Computed values

GaAl2BN4 [P3m1, no. 156], pressure: 3 GPa by HSE06@PBE => calculated band gap 5.0 eV
Hf2ZrNiSi4 [Pm, no. 6], +2% strain along the [010] axis, no transverse cell relaxation by optB88-vdW => calculated band gap 0.0 eV
CdGeAs4P2 [P-6m2, no. 187], pressure: 6 GPa by LAK => calculated band gap 0.0 eV
CoCuSi2 [Pmn21], -2.25% biaxial strain in the (100) plane by PBEsol => calculated band gap 0.0 eV
InGaS2 [P-6m2], on the lattice of InGaSe2 by PBE+D3(BJ) => calculated band gap 0.6 eV
Cu2Al2SSe3 [C2] by HSE06 => calculated band gap 2.3 eV
In2Ga2SSe3 [P3m1, no. 156], under biaxial strain of +1% in the (0001) plane by HSE06@PBE => calculated band gap 1.1 eV
Al3P2As [Pmm2, no. 25] by PBEsol => calculated band gap 1.2 eV
Be4La2YScO10 [P1, no. 1], -3% axial strain in the [001] direction by AM05 => calculated band gap 4.2 eV
luzonite AlGa3As4 [P-43m, no. 215] by GW (G0W0@PBE) => calculated band gap 1.2 eV; vs expt.: Ga0.75Al0.25As (alloy, F-43m): band gap = 1.81 eV (film, 300 K, direct, reflectivity)
ScGaAl2N4 [P-42m], at 10 GPa by GW (G0W0@PBE) => calculated band gap 4.3 eV
Na2La2Si3O10 [I4/mmm, no. 139], -2.4% biaxial strain in (001), no Poisson relaxation by r2SCAN => calculated band gap 3.0 eV
lithium aluminum hydride [P-43m, no. 215], under biaxial strain of -0.75% in the (110) plane by HSE06@PBE => calculated band gap 4.9 eV
PbSrHf2O6 [P-6m2] by r2SCAN => calculated band gap 3.1 eV
cubic HfO2 [Fm-3m], at 9 GPa by HSE06@PBE => calculated band gap 5.7 eV; vs expt.: HfO2 (phase not stated): band gap = 5.6 eV (approximate, gate dielectric)
MoSeTe [P-6m2, no. 187], -2.25% biaxial strain in (0001), no Poisson relaxation by HSE06@PBE => calculated band gap 0.8 eV